DFT results

LAK on r²SCAN geometries gives α-Ga2O3 (R-3c) with Sb on 1.56% of the Ga sites (6.5×10²⁰ cm⁻³) (periodic array of neutral dopants, at the undoped r2SCAN lattice, no spin-orbit coupling) (remark: not checked against measurements) a theoretical ⟨E⟩ − E_VBM of the Sb s gap level of 2.69 eV, a theoretical lower edge of the Sb s gap level relative to the VBM of 2.61 eV, a theoretical upper edge of the Sb s impurity band in the gap, above the VBM of 2.70 eV, a filled fraction of the Sb s in-gap level of 100 % and a Sb share of the in-gap Sb s level of 36 %.

DFT-r2SCAN predicts that Zn2SnO4 (P4122) with 3.12% of the Zn atoms replaced by Sb (7.7×10²⁰ cm⁻³) (charge-neutral periodic doping, site bonded to 4 oxygen atoms, cell fixed to the undoped r2SCAN lattice, dopant site symmetry 2, no spin-orbit interaction) (remark: not checked against measurements) has a theoretical ⟨E⟩ − E_VBM of the Sb s gap level of 0.960 eV, a theoretical lower edge of the Sb s gap level relative to the VBM of 0.71 eV, a theoretical upper edge of the Sb s impurity band in the gap, above the VBM of 1.02 eV, a filled fraction of the Sb s in-gap level of 100 % and a Sb share of the in-gap Sb s level of 27 %.